bare tetragonal SrTiO3(001), SrO-ended, ordered monolayer of the sulfonic acid C18H38O3S (R-SO3H → RSO3* + H*, R = octadecyl, H* on a surface anion), molecular coverage 3.3 nm⁻², 1 per periodic cell; rev-vdW-DF2 (remark: not checked against measurements); grafting energy per molecule from the vapour onto the ungrafted surface (favourable when negative): -4.24 eV; grafting energy per unit area from the vapour onto the ungrafted surface (negative = favourable): -14.0 eV/nm²
unmodified AlN (10$\bar{1}$0) surface, ordered monolayer of the carboxylic acid C13H26O2 (R-COOH → RCOO* + H*, R = dodecyl, H* on a surface anion), molecular coverage 3.24 nm⁻², 1 per periodic cell; BEEF-vdW on rev-vdW-DF2 geometries (remark: not checked against measurements); grafting energy per molecule from the vapour onto the ungrafted surface (favourable when negative): -5.14 eV
unmodified MgO (100) surface, ordered monolayer of C6H6O (R-OH → RO* + H*, R = phenyl, H* on a surface anion), molecular coverage 3.25 nm⁻², 2 per periodic cell; rev-vdW-DF2 (remark: not checked against measurements; protons moved, so the layer isn't quite the equation's product); grafting energy per molecule from the vapour onto the ungrafted surface (favourable when negative): -1.16 eV; grafting energy per unit area from the vapour onto the ungrafted surface (negative = favourable): -3.8 eV/nm²
unmodified ZrO$_{2}$(001) in the monoclinic phase, ordered monolayer of the carboxylic acid C5H10O2 (R-COOH → RCOO* + H*, R = butyl, H* on a surface anion), molecular coverage 3.73 nm⁻², 1 per periodic cell; r²SCAN+rVV10 on rev-vdW-DF2 geometries (remark: not checked against measurements; the surface may rebuild to a lower form; includes a rearrangement of the surface); grafting energy per molecule from the vapour onto the ungrafted surface (favourable when negative): -2.76 eV